First-principles data

Q: What does HSE06 hybrid DFT give for Ba2BiBr (No. 166) (-3% biaxial strain in the (0001) plane, other dimensions held)?
A: The calculated band-gap energy is 1.21 eV.

Task: estimate the HISS result for Ta3NbRu2 (No. 1).
Answer: calculated band-gap energy 0.00 eV

Task: estimate the LC-ωPBE result for CO2 (No. 136) (at 6 GPa) (remark: doubtful: the step to a band edge, which was taken from another method's bands, may not hold here).
Answer: calculated band-gap energy 14.26 eV

Q: What does r2SCAN meta-GGA give for IrAuCd2In2 (No. 123)?
A: The calculated band-gap energy is 0.00 eV.

Q: What does r2SCAN meta-GGA give for NbMoTi2O8 (No. 21) (-4.5% biaxial strain in the (001) plane, other dimensions held)?
A: The calculated band-gap energy is 0.00 eV.

Q: What does PBEsol+DMFT give for MnCoPtAl (No. 216) (+1% biaxial strain in the (110) plane)?
A: The calculated band-gap energy is 0.00 eV.

Task: estimate the PBEsol+DMFT result for MoRuFe2 (P4/mmm) (remark: not the ground state).
Answer: calculated band-gap energy 0.00 eV

Task: estimate the HSE06 hybrid DFT result for Hf4Ag3PdCu4 (No. 25).
Answer: calculated band-gap energy 0.00 eV

Task: estimate the HSE06 hybrid DFT result for Mg2Zn2S2TeSe (No. 6).
Answer: calculated band-gap energy 2.07 eV

Q: What does evGW@r²SCAN give for SrInAgSSe2 (No. 63)?
A: The calculated band-gap energy is 1.11 eV.

Task: estimate the HSE06 hybrid DFT result for Ge2Sn4Se5Te (No. 156) (+3% shear strain between [1-100] and [11-20]).
Answer: calculated band-gap energy 0.29 eV

Task: estimate the HSE06 hybrid DFT result for HfNbAg (No. 107).
Answer: calculated band-gap energy 0.00 eV